Computed values

At the r²SCAN level, cubic HfPtCuGa in F-43m shows an average Hf Bader charge of 1.73 e, an average Pt Bader charge of -1.69 e, an average Cu Bader charge of -0.29 e and an average Ga Bader charge of 0.24 e.
At the r²SCAN level, tetragonal Sr2AgSn8 in P4/mmm shows an average Sr Bader charge of 1.31 e, an average Ag Bader charge of -0.36 e and an average Sn Bader charge of -0.28 e.
At the r²SCAN level, apatite-type Pb5(PO4)3F shows an average Pb Bader charge of 1.54 e, an average P Bader charge of 3.84 e, an average O Bader charge of -1.53 e and an average F Bader charge of -0.81 e.
At the r²SCAN level, tetragonal PtTl2 in I4/mcm shows an average Pt Bader charge of -0.60 e and an average Tl Bader charge of 0.30 e.
According to r²SCAN, hexagonal Ca6RhAu2 in P-62m has an average Ca Bader charge of 1.25 e, an average Rh Bader charge of -2.99 e and an average Au Bader charge of -2.25 e.
At the r²SCAN level, rhombohedral Rh2PdSn4 in R-3m shows an average Rh Bader charge of -0.86 e, an average Pd Bader charge of -0.59 e and an average Sn Bader charge of 0.58 e.
At the r²SCAN level, rhombohedral Ba2Cu2Zn15 in R-3m shows an average Ba Bader charge of 1.12 e, an average Cu Bader charge of -0.17 e and an average Zn Bader charge of -0.13 e.
At the r²SCAN level, tetragonal Ni2ZnGa in P4/mmm shows an average Ni Bader charge of -0.30 e, an average Zn Bader charge of 0.24 e and an average Ga Bader charge of 0.35 e.
According to r²SCAN, hexagonal ScNi2Sn in P6_3/mmc has an average Sc Bader charge of 1.59 e, an average Ni Bader charge of -0.77 e and an average Sn Bader charge of -0.05 e.
At the r²SCAN level, orthorhombic Sc2Rh in Fddd shows an average Sc Bader charge of 1.23 e and an average Rh Bader charge of -2.46 e.
At the r²SCAN level, monoclinic V2W5 in C2/m shows an average V Bader charge of 0.81 e and an average W Bader charge of -0.32 e.
According to r2SCAN+rVV10, rhombohedral Li2TiCl6 in R-3 has an average Li Bader charge of 0.91 e, an average Ti Bader charge of 2.12 e and an average Cl Bader charge of -0.66 e.
At the r²SCAN level, Mo5Sb4 in I4/m shows an average Mo Bader charge of 0.26 e and an average Sb Bader charge of -0.33 e.
At the r²SCAN level, orthorhombic Ca5LaTl6 in Cmmm shows an average Ca Bader charge of 1.33 e, an average La Bader charge of 1.30 e and an average Tl Bader charge of -1.33 e.
According to r²SCAN, tetragonal Ca2Pd4SnGe3 in P-4m2 has an average Ca Bader charge of 1.45 e, an average Pd Bader charge of -0.76 e, an average Sn Bader charge of 0.32 e and an average Ge Bader charge of -0.05 e.
At the r2SCAN+rVV10 level, orthorhombic MgI2·8H2O in Cmce shows an average Mg Bader charge of 1.78 e, an average O Bader charge of -1.27 e, an average H Bader charge of 0.61 e and an average I Bader charge of -0.69 e.
At the r²SCAN level, orthorhombic Ca2Ni3Si2 in Pmma shows an average Ca Bader charge of 1.35 e, an average Ni Bader charge of -0.58 e and an average Si Bader charge of -0.49 e.
According to r²SCAN, tetragonal TiFeCo6 in P4/mmm has an average Ti Bader charge of 1.35 e, an average Fe Bader charge of 0.33 e and an average Co Bader charge of -0.28 e.
According to r²SCAN, monoclinic RaTaF7 in P2_1/m has an average Ra Bader charge of 1.83 e, an average Ta Bader charge of 3.29 e and an average F Bader charge of -0.73 e.
According to r²SCAN, monoclinic Ba2Mg2Ag in C2/c has an average Ba Bader charge of 0.97 e, an average Mg Bader charge of 0.19 e and an average Ag Bader charge of -2.31 e.
At the r2SCAN+rVV10 level, monoclinic CaSnCl6 in C2/m shows an average Ca Bader charge of 1.62 e, an average Sn Bader charge of 2.16 e and an average Cl Bader charge of -0.63 e.
At the r2SCAN+rVV10 level, triclinic LiAgH2F8 in P-1 shows an average Li Bader charge of 0.92 e, an average Ag Bader charge of 2.01 e, an average H Bader charge of 0.75 e and an average F Bader charge of -0.55 e.
At the r2SCAN+rVV10 level, triclinic Ge8Se7S in P-1 shows an average Ge Bader charge of 0.70 e, an average Se Bader charge of -0.68 e and an average S Bader charge of -0.86 e.
According to r²SCAN, Ac2Au3Al4Ge in P-4m2 has an average Ac Bader charge of 1.71 e, an average Au Bader charge of -2.60 e, an average Al Bader charge of 1.45 e and an average Ge Bader charge of -1.39 e.
According to r2SCAN+rVV10, monoclinic NaCaBeCl5 in C2/c has an average Na Bader charge of 0.90 e, an average Ca Bader charge of 1.60 e, an average Be Bader charge of 1.73 e and an average Cl Bader charge of -0.85 e.
At the r²SCAN level, orthorhombic Y2ScRuGa3Ge2 in Amm2 shows an average Y Bader charge of 1.63 e, an average Sc Bader charge of 1.54 e, an average Ru Bader charge of -1.33 e, an average Ga Bader charge of -0.11 e and an average Ge Bader charge of -1.56 e.
According to r²SCAN, hexagonal SrNbGe3 in P6_3/mmc has an average Sr Bader charge of 1.37 e, an average Nb Bader charge of 0.89 e and an average Ge Bader charge of -0.75 e.
At the r²SCAN level, tetragonal MgPd5P in P4/mmm shows an average Mg Bader charge of 1.62 e, an average Pd Bader charge of -0.34 e and an average P Bader charge of 0.08 e.
According to r2SCAN+rVV10, K3In3SnS8 in R-3m has an average K Bader charge of 0.81 e, an average In Bader charge of 1.46 e, an average Sn Bader charge of 1.69 e and an average S Bader charge of -1.06 e.
According to r2SCAN+U, monoclinic KV6O11 in P2_1 has an average K Bader charge of 0.85 e, an average V Bader charge of 2.08 e and an average O Bader charge of -1.21 e.
According to r²SCAN, orthorhombic Y4PtAg3 in Pmm2 has an average Y Bader charge of 1.63 e, an average Pt Bader charge of -2.08 e and an average Ag Bader charge of -1.49 e.
According to r2SCAN+U+rVV10, monoclinic Tl2V3Br8 in C2/m has an average Tl Bader charge of 0.71 e, an average V Bader charge of 1.35 e and an average Br Bader charge of -0.69 e.